monoclinic Cd2Mg7ZnTe10 (cadmium magnesium zinc telluride) (Pm, monoclinic) was studied in SevenNet-l3i5 (machine-learned potential), where its shear modulus (Hill average) equals 11.91 GPa, its Young's modulus (Hill average) equals 31.89 GPa, its highest zone-centre vibration of the computed cell equals 237.9 cm⁻¹ and its energy of mixing from CdZn4Te5 and CdMg4Te5 in the R3m structure equals 2.428 meV/atom.

Within SevenNet-0 (machine-learned potential), tetragonal Ba4TiFeTa2O12 (I4/mmm, tetragonal) is found to have a shear modulus (Hill average) of 68.65 GPa, a Young's modulus (Hill average) of 175.8 GPa, a highest zone-centre vibration of the computed cell of 782.6 cm⁻¹, an energy of mixing from Ba2FeTaO6 and Ba2TiTaO6 in the P4/mmm structure of -51.97 meV/atom, a Poisson's ratio (Hill average) of 0.281 and a longitudinal speed of sound in a polycrystal of 5.625 km/s.

triclinic InGa3AlBP6 (P1, triclinic) was studied in GFN1-xTB (tight binding), where its shear modulus (Hill average) equals 40.94 GPa, its Young's modulus (Hill average) equals 104.7 GPa, its highest zone-centre vibration of the computed cell equals 519.6 cm⁻¹, its Poisson's ratio (Hill average) equals 0.279, its Vickers hardness (empirical estimate) equals 6.183 GPa and its longitudinal speed of sound in a polycrystal equals 6.033 km/s.

monoclinic YLuTa2O8 (yttrium lutetium tantalum oxide) (P2, monoclinic) was studied in DFT-PBE, where its shear modulus (Hill average) equals 45.08 GPa, its Young's modulus (Hill average) equals 112.4 GPa, its highest zone-centre vibration of the computed cell equals 792.8 cm⁻¹, its energy of mixing from YTaO4 and LuTaO4 in the P2/c structure equals 4.348 meV/atom, its Poisson's ratio (Hill average) equals 0.247 and its longitudinal speed of sound in a polycrystal equals 4.003 km/s.